DFT results

cubic AlCo (space group Pm3̄m, #221), triaxial tension, σ_1 = σ_2 = σ_3
functional: RPBE
hydrostatic tensile stress (at 12% mean linear strain): 27.3 GPa
hydrostatic tensile stress (at 14% mean linear strain): 28.0 GPa
hydrostatic tensile stress (at 16% mean linear strain): 28.2 GPa
hydrostatic tensile stress (at 18% mean linear strain): 27.9 GPa
hydrostatic tensile stress (at 20% mean linear strain): 27.3 GPa

Si on Ti's site in a stack of amorphous HfO2 and amorphous SiO2 between TiN(001) electrodes with 1.7 more O per nm², in the electrode's outer plane at interface 1 (with the amorphous HfO2), at a site bonded to 5 N + 1 O, 8.6×10¹³ per cm²
functional: PBEsol
remark: one site in one model; not checked against measurements
formation energy at the electrode's Fermi level (against Si and hcp Ti): 3.21 eV

a-In–Ga–Zn–O with cation ratio In:Ga:Zn = 1:3:6, O atom (bonded to 4 Zn; 2.97 Å from the defect) at two interstitial H from a split H2 (charge 0; as one H on metal and a hydroxyl; the metals nearest to either H are Zn at 1.7 Å, Zn at 1.8 Å, Ga at 2.3 Å, Zn at 2.5 Å and In at 2.7 Å)
functional: r²SCAN
remark: such values missed their lab check; a learned potential made the glass
quadrupole coupling C_Q of ¹⁷O: -1.94 MHz
field-gradient asymmetry η: 0.29

CaF2 (space group Fm-3m), Y on Ca's site next to interstitial H, charge 0, C4v symmetry, local vibrational mode: the 2nd highest of 3, 2-fold degenerate
functional: PBEsol at r2SCAN's lattice
harmonic wavenumber: 964 cm-1

bare Pt(111), C atom (in C2H5; bonded to 2 H and C, and to Pt of the surface; one of 2 alike) of the adsorbed product of the step ZnEt* → Zn* + Et* (earlier: ZnEt2 dissociates at its bond to Et), coverage 0.94 per nm²
functional: r2SCAN on r2SCAN+rVV10 geometries
remark: the program warned about the relaxation's electronic state; the product may have lower forms
Bader charge of C (ground state): -0.07 e
Bader charge of C (with the core hole, counting its charge): -1.02 e
adsorbate's gain of Bader electrons with the core hole (which overstates the charge transfer): 0.82
range of the initial-state C 1s shifts over the like atoms (highest less lowest): 0.08 eV

HfO2, recoiling O atom, monoclinic baddeleyite structure, axes a < b < c, β = 99°, bonded to 3 Hf, 192-atom cell at 0 K, kicked about 3° off [-100], 59° from pointing at a bonded neighbour, on a line that passes 1.0 Å from the Hf atom 3.4 Å ahead
functional: r2SCAN molecular dynamics
greatest kinetic energy of any other atom (after a recoil of 11.9 eV): 2.3 eV
greatest kinetic energy of any other atom (after a recoil of 14.3 eV): 2.8 eV
greatest kinetic energy of any other atom (after a recoil of 17.2 eV): 3.2 eV
greatest kinetic energy of any other atom (after a recoil of 20.6 eV): 3.6 eV
greatest kinetic energy of any other atom (after a recoil of 24.8 eV): 4.1 eV
greatest kinetic energy of any other atom (after a recoil of 29.7 eV): 3.9 eV

layered hexagonal AlN alloyed with Li and P (16.7% and 16.7% of the cation sublattice, respectively), flat layers imposed, 0 GPa, Al₃₂Li₈P₈N₄₈ quasirandom supercell, single configuration
functional: r²SCAN
remark: not checked against measurements
lattice constant a: 3.280 Å
lattice constant c: 4.110 Å

the aqueous cleavage of the Si-C bond of Si(OH)3-C6H5 (a cluster model of a low-k film, as made or after a plasma) by HF, 3 further explicit waters, etchant at 1 mol/L, direct path with no adduct
functional: r2SCAN-D4/SMD//B3LYP-D4
remark: this method missed its lab check; the change with temperature is unreliable
log10 of the Eyring rate per bond in s⁻¹ (80 °C, 1 mol/L of etchant): -4.8

a free-standing (10-11) film of 6 cation layers cut from hexagonal (P-3m1) La2O3, indexed on a 3.9 × 3.9 × 6.1 Å cell, 2×1 cell, with 5 H2O taken up on each face per 55 Å² cell
functional: r2SCAN on r2SCAN+rVV10 geometries
remark: the same calculation in r2SCAN+rVV10 missed its lab check
surface energy (mean of both faces, relative to the crystal and free H2O at 0 K): -0.93 J/m²
energy change from the bare film (per H2O taken up, negative if favorable): -1.518 eV

Ga-Zn-O in the amorphous phase (Ga:Zn at. ratio 1:2), O atom (bonded to 2 Ga and 2 Zn at 1.89 to 2.07 Å), pristine, quenched model 5
functional: HSE06 on r2SCAN geometries
remark: such values missed their lab check; a learned potential made the glass
quadrupole coupling C_Q of ¹⁷O: 2.60 MHz

amorphous Al₂O₃ surface at a coverage of 7.2 OH per nm², O atom (in a molecule with no bond to the surface; bonded to C; one of 3 alike) of intact adsorbed tricarbonyl(2,3-dimethylbutadiene)ruthenium, coverage 0.90 × 10¹⁴ cm⁻²
functional: PBEsol ΔSCF on r2SCAN+rVV10 geometries
remark: its lab check passed, but had no case like this; one small patch, and a learned potential made the glass; the surface is metastable, as it has a lower form
core-level O 1s binding energy (from the vacuum level of the adsorbate-free surface, calibrated to one measured line): 538.96 eV
core-level O 1s binding-energy shift (relative to the substrate's own line): 2.92 eV

a-In–Ga–Zn–O with cation ratio In:Ga:Zn = 1:4:1, O atom (bonded to 3 Ga; 3.47 Å from the defect) at interstitial H (charge -1; as H on metal; nearest metals Ga at 1.7 Å, Zn at 1.9 Å, Zn at 2.6 Å, Ga at 3.1 Å and Ga at 3.3 Å)
functional: r²SCAN
remark: such values missed their lab check; a learned potential made the glass; usually not the lowest form at this charge
quadrupole coupling C_Q of ¹⁷O: 5.85 MHz
field-gradient asymmetry η: 0.28

polar o-Hf₀.₅Zr₀.₅O₂ co-doped on the cation sublattice with Mg (6.25%) and W (6.25%), zero stress, single Hf₁₄Zr₁₄Mg₂W₂O₆₄ SQS, homogeneous polarization switching via the tetragonal phase
functional: HSE06 on r2SCAN+rVV10 geometries
remark: not checked against measurements; the tetragonal structure is distorted
switching barrier: 37.3 meV per formula unit

bare Ag(111), band of the antisymmetric C-H stretch of CH3 bonded to Si (6 modes per cell) at the reacting site after the step SiMe3(NMe2) → SiMe3* + NMe2*, 1.2 nm² cell
functional: PBEsol
remark: not checked against measurements; the product may have lower forms
infrared intensity (per cell, field normal to the surface): 14 km/mol

initially unpassivated, dimerized silicon (100) in the buckled p(2×2) structure, after adsorbing 1.7 iodine atoms per nm², reaction I(g) → I(surface), 1.18 nm² supercell
functional: RPBE//r2SCAN+rVV10
remark: r2SCAN+rVV10 missed its lab check on metals
mean reaction energy (from zero up to this coverage): -2.54 eV

CuAu-type In₀.₅Ga₀.₅As, complex of the H interstitial and Zn at the Ga position, In and Ga in alternate (001) planes (the real alloy is mostly random), charge 0, Cs symmetry, local vibrational mode: the highest of 3, mainly a stretch of As-H
functional: HSE06 at r2SCAN's lattice
harmonic wavenumber (64-site cell, one k-point): 2162 cm-1

polar Pca2_1 ZrO₂(001) slab between the (110) faces of two molybdenum electrodes shorted together, 8 cation planes thick, bcc Mo strained to fit the film, abrupt single-domain model, polarization counted from cubic fluorite, with 1/2 N added for each outermost cation at its top interface, polarized away from the top interface
functional: LDA on r2SCAN+rVV10 geometries
remark: the same calculation in HSE06 missed its lab check
electron barrier (interface that the polarization points away from): 1.24 eV
electron barrier (interface that the polarization points toward): 1.17 eV
hole barrier (interface that the polarization points away from): 2.58 eV
hole barrier (interface that the polarization points toward): 2.64 eV

wurtzite GaN (space group P6₃mc, #186), complex of a N self-interstitial and Fe at the Ga position, charge +2, spin 2, about C1 symmetry, nucleus: Ga with 4 N at 1.94 to 1.97 Å, 3.26 Å from the atom with the most spin
functional: r2SCAN on HSE06 geometries
remark: may be spin-contaminated; the isotropic part lacks core polarization; in a test radical the isotropic part was over 25% off the all-electron value
isotropic ⁶⁹Ga hyperfine coupling a: 7.19 MHz
axial ⁶⁹Ga hyperfine coupling b (A∥ = a + 2b): 1.57 MHz

reaction Ni(CH3N(CH3)CH2C(CH3)O)(dmap)* → Ni(dmap)* + CH3N(CH3)CH2C(CH3)O* on Al-terminated Ni2Al3(10-11), dmap: 1-dimethylamino-2-propoxide
functional: optB88-vdW//rev-vdW-DF2
remark: this method puts whole depositions too far uphill; a bond is so stretched that an adsorbate may be little more than its pieces
reaction energy (each species adsorbed separately): -1.19 eV

gas-phase reaction Ta(NH₂)I₄ + NH₃ → Ta(NH₂)₂I₃ + HI
functional: transition-state theory with Eckart tunneling on PW6B95-D3(BJ)//ωB97X-D3(BJ)
remark: the same calculation in ωB97M-V missed its lab check on rates
log10 of the rate constant in cm³ molecule⁻¹ s⁻¹ (100 °C, high-pressure limit): -18.1
log10 of the rate constant in cm³ molecule⁻¹ s⁻¹ (200 °C, high-pressure limit): -17.1
log10 of the rate constant in cm³ molecule⁻¹ s⁻¹ (300 °C, high-pressure limit): -16.4
log10 of the rate constant in cm³ molecule⁻¹ s⁻¹ (400 °C, high-pressure limit): -15.9

P21/c monoclinic phase of ZrO₂ with Ba dopants at 6.25% of cation sites and charge-neutralizing O vacancies at 3.12% of sites, on a (111) polar-phase template at +2% epitaxial strain, in its own energetically favored orientation, one Zr₃₀Ba₂O₆₂ quasirandom configuration
functional: HSE06 on r2SCAN+rVV10 geometries
remark: not checked against measurements; the polar phase is strongly distorted
energy relative to the polar Pca21 film: -1.8 meV per formula unit

cubic ordered Ga₀.₇₅Al₀.₂₅P (space group P4̄3m, #215), Ni at the Ga position, alloy with ordered site occupancies, growth conditions best suited to forming the defect, μ_Ni − μ_Ni(elemental) = -0.66 eV, μ_Ga − μ_Ga(elemental) = -0.74 eV
functional: r2SCAN with HSE06 band edges
remark: an unsure finite-size correction; not checked against measurements
formation energy with Fermi level at valence band top (charge -3): 6.66 eV

Mo(110) with no preadsorbed species, band of the skeletal bend at CH bonded to two C and two Mo (mixed with the skeletal bend at C bonded to two C and two Mo; the higher in wavenumber of 2 such; one mode per cell) at the reacting site after the step C5H5* → C5H4* + H* (earlier: Cp is adsorbed alone), 1.1 nm² surface cell
functional: r2SCAN+rVV10
remark: such values missed their lab check in r2SCAN+rVV10; the product may have lower forms
harmonic wavenumber: 630 cm-1

4H-SiC (space group P6₃mc, #186), complex of the F interstitial and a Si-on-C antisite, C(h) site, total magnetization 1 μ_B (q = 0) and 0 μ_B (q = -1)
functional: HSE06
remark: one charge is never the lowest (negative U); such values missed their lab check
relaxation energy (charge 0, from the geometry of charge -1): 0.56 eV
Huang Rhys factor (charge 0, from the geometry of charge -1): 11
effective phonon energy (charge 0, along the 0/-1 configuration coordinate): 45 meV
relaxation energy (charge -1, from the geometry of charge 0): 0.70 eV
Huang Rhys factor (charge -1, from the geometry of charge 0): 13
effective phonon energy (charge -1, along the 0/-1 configuration coordinate): 52 meV